cubic NbSi in P2₁3, neutral hydrogen interstitial, Si-rich limit, 32-atom supercell by r²SCAN → formation energy -0.3 eV
rhombohedral In₃TiMg₂S₈ in R3̄m, neutral missing sulfur atom (next to 3 In and 1 Mg), 28-atom supercell, elemental reference states by PBEsol → formation energy 2.4 eV
orthorhombic CuRuO₄ in Pnc2, neutral copper antisite on the ruthenium site, 24-atom supercell, elemental reference states by PBEsol → formation energy 3.5 eV
tetragonal RhMnTiHf in P4mm, neutral rhodium antisite on the hafnium site, 32-atom supercell, elemental reference states by MACE-MPA-0 (machine-learned potential) → formation energy 0.6 eV
tetragonal Al₄Nb₂La in I4/mmm, neutral missing niobium atom, 28-atom supercell, elemental reference states by LDA (remark: doubtful: it includes the strain energy of another functional's geometry) → formation energy 2.4 eV
tetragonal SnRu₂Zr in P4/mmm, neutral missing ruthenium atom, 32-atom supercell, elemental reference states by PBEsol → formation energy 1.4 eV
triclinic CuBaP₂O₇ in P1̄, neutral missing oxygen atom (site 6 of 7), 44-atom supercell, elemental reference states by HSE06 → formation energy 4.5 eV
orthorhombic SnHgRbCs in Amm2, neutral missing tin atom (6-fold site), 32-atom supercell, elemental reference states by HSE06 (remark: doubtful: it includes the strain energy of another functional's geometry) → formation energy 1.5 eV
triclinic In₇PAs₄Sb₂ in P1, neutral phosphorus antisite on the arsenic site (site 4 of 4), 28-atom supercell, elemental reference states by r²SCAN → formation energy 0.1 eV
orthorhombic AuCs₄Br₃ in Cmmm, neutral gold antisite on the bromine site (site 2 of 2), 32-atom supercell, elemental reference states by r²SCAN → formation energy 3.6 eV
orthorhombic ordered TiSi₀.₅Ge₁.₅ in C222, neutral missing germanium atom (10-fold site), 36-atom supercell, elemental reference states by TM (remark: doubtful: it includes the strain energy of another functional's geometry) → formation energy 2.3 eV
monoclinic ordered InP₀.₁₂₅As₀.₈₇₅ in Pm, neutral missing arsenic atom (site 5 of 7), 32-atom supercell, elemental reference states by r²SCAN → formation energy 2.7 eV
CdHg3ZnTe5 in Cm, neutral Te vacancy (site 2 of 5), 30-atom cell, from the pure elements by r²SCAN → formation energy 1.3 eV
monoclinic ordered LaTa₀.₅Nb₀.₅O₄ in C2, neutral missing oxygen atom (site 2 of 4), 24-atom supercell, elemental reference states by HSE06 → formation energy 5.9 eV
cubic RhV₇ in Im3̄m, neutral missing vanadium atom (next to 2 Rh and 6 V), Rh-rich limit, 32-atom supercell by r2SCAN+SOC → formation energy 2.8 eV
trigonal ordered YTlS₀.₅Se₁.₅ in P3m1, neutral missing yttrium atom (next to 6 Se), 32-atom supercell, elemental reference states by r²SCAN → formation energy 8.0 eV
tetragonal AuPt₃Sr₂Si₄ in P4̄m2, neutral missing gold atom, 40-atom supercell, elemental reference states by PET-OMat-S (machine-learned potential) → formation energy 1.0 eV
trigonal ordered Ga₀.₈₇₅Al₀.₁₂₅Te₀.₁₂₅Se₀.₈₇₅ in P3m1, neutral missing selenium atom (site 6 of 7), 48-atom supercell, elemental reference states by PET-OMat-S+D3(BJ) (machine-learned potential) → formation energy 2.7 eV
AlB2-type thorium disilicide, neutral missing silicon atom, Si-rich limit, 24-atom supercell by TM (remark: doubtful: it includes the strain energy of another functional's geometry) → formation energy 0.8 eV
rhombohedral BiScBa₂O₆ in R3̄, neutral missing oxygen atom, 30-atom supercell, elemental reference states by LDA (remark: doubtful: it includes the strain energy of another functional's geometry) → formation energy 2.3 eV
tetragonal SnCdRb₂Te₄ in I4̄2m, neutral fluorine interstitial, 32-atom supercell, elemental reference states by PBEsol (remark: doubtful) → formation energy -2.0 eV
trigonal Ga₃Co₂Ti₃ in P31m, neutral gallium antisite on the titanium site, 24-atom supercell, elemental reference states by LDA (remark: doubtful: it includes the strain energy of another functional's geometry) → formation energy 1.5 eV
tetragonal Sn₄Pt₃RhCa₂ in P4̄m2, neutral missing platinum atom (4-fold site), 30-atom supercell, elemental reference states by PBEsol → formation energy 1.2 eV
rhombohedral TlSbO₃ in R3̄, neutral missing thallium atom, 30-atom supercell, elemental reference states by PBEsol → formation energy 2.6 eV